First-principles data

1. bare rutile TiO2(110), ordered monolayer of the carboxylic acid C7HF5O2 (R-COOH → RCOO* + H*, R = pentafluorophenyl, H* on a surface anion), 2.09 molecules per nm², 2 per cell: rev-vdW-DF2 (remark: this kind of calculation missed its lab check; sensitive to the slab's thickness; such changes were mostly too negative) work function shift ΔΦ on coating (vacuum-level step, excluding band bending) -0.57 eV
2. bare Re(0001) substrate, ordered monolayer of the carboxylic acid C11H5F17O2 (R-COOH → RCOO* + ½ H2, R = 1H,1H,2H,2H-perfluorodecyl), coverage 2.54 molecules nm⁻², 1 per surface cell: optB88-vdW on rev-vdW-DF2 geometries (remark: this kind of calculation missed its lab check; such changes were mostly too negative; noisy by about 0.05 eV) work-function modification Δϕ due to the coating 0.16 eV
3. clean AlN(10-10), ordered monolayer of the alcohol C12H26O (R-OH → RO* + H*, R = dodecyl, H* on a surface anion), coverage 4.32 molecules nm⁻², 2 per surface cell: BEEF-vdW on rev-vdW-DF2 geometries (remark: this kind of calculation missed its lab check; such changes were mostly too negative) work function shift ΔΦ on coating (vacuum-level step, excluding band bending) -0.05 eV
4. clean GaN(10-10), ordered monolayer of the carboxylic acid C7H6O2 (R-COOH → RCOO* + H*, R = phenyl, H* on a surface anion), coverage 2.43 molecules nm⁻², 2 per surface cell: optB88-vdW on rev-vdW-DF2 geometries (remark: this kind of calculation missed its lab check; such changes were mostly too negative) work function shift ΔΦ on coating (vacuum-level step, excluding band bending) -1.33 eV
5. bare Ta(110) substrate, ordered monolayer of the amine C8H19N (R-NH2 → RNH2*, R = octyl), coverage 4.35 molecules nm⁻², 1 per surface cell: r2SCAN+rVV10 on rev-vdW-DF2 geometries (remark: this kind of calculation missed its lab check; such changes were mostly too negative) work-function modification Δϕ due to the coating -3.02 eV
6. bare tetragonal SrTiO3(001), SrO-ended, ordered monolayer of the sulfonic acid C8H18O3S (R-SO3H → RSO3* + H*, R = octyl, H* on a surface anion), coverage 2.2 molecules nm⁻², 2 per surface cell: rev-vdW-DF2 (remark: this kind of calculation missed its lab check; such changes were mostly too negative) work function shift ΔΦ on coating (vacuum-level step, excluding band bending) 1.24 eV
7. clean MgO(100), ordered monolayer of the carboxylic acid C7H6O2 (R-COOH → RCOO* + H*, R = phenyl, H* on a surface anion), coverage 3.79 molecules nm⁻², 2 per surface cell: rev-vdW-DF2 (remark: this kind of calculation missed its lab check; such changes were mostly too negative) work function shift ΔΦ on coating (vacuum-level step, excluding band bending) 0.31 eV
8. bare Pt(111) substrate, ordered monolayer of the sulfonic acid C12H26O3S (R-SO3H → RSO3* + ½ H2, R = dodecyl), coverage 4.28 molecules nm⁻², 2 per surface cell: BEEF-vdW on rev-vdW-DF2 geometries (remark: this kind of calculation missed its lab check; such changes were mostly too negative; includes a rearrangement of the surface) work-function modification Δϕ due to the coating -2.49 eV
9. bare Cu(110), ordered monolayer of the amine C10H6F17N (R-NH2 → RNH2*, R = 1H,1H,2H,2H-perfluorodecyl), 2.79 molecules per nm², 1 per cell: rev-vdW-DF2 (remark: this kind of calculation missed its lab check; such changes were mostly too negative; a thicker slab binds a little more weakly) work-function modification Δϕ due to the coating -1.02 eV
10. clean RuAl(110), ordered monolayer of the sulfonic acid C18H38O3S (R-SO3H → RSO3* + ½ H2, R = octadecyl), coverage 3.99 molecules nm⁻², 1 per surface cell: r2SCAN+rVV10 on rev-vdW-DF2 geometries (remark: this kind of calculation missed its lab check; r2SCAN+rVV10's magnetism here may be an artefact; such changes were mostly too negative) work-function modification Δϕ due to the coating 0.27 eV
11. uncoated rutile-phase SnO$_{2}$(110), ordered monolayer of the alcohol C10H5F17O (R-OH → RO* + H*, R = 1H,1H,2H,2H-perfluorodecyl, H* on a surface anion), coverage 2.33 molecules nm⁻², 1 per surface cell: r2SCAN+rVV10 on rev-vdW-DF2 geometries (remark: this kind of calculation missed its lab check; sensitive to the slab's thickness; such changes were mostly too negative) work function shift ΔΦ on coating (vacuum-level step, excluding band bending) -0.30 eV
12. bare wurtzite ZnO(10-10), ordered monolayer of the carboxylic acid C7H6O2 (R-COOH → RCOO* + H*, R = phenyl, H* on a surface anion), 3.98 molecules per nm², 2 per cell: rev-vdW-DF2 (remark: this kind of calculation missed its lab check; such changes were mostly too negative) work function shift ΔΦ on coating (vacuum-level step, excluding band bending) -0.78 eV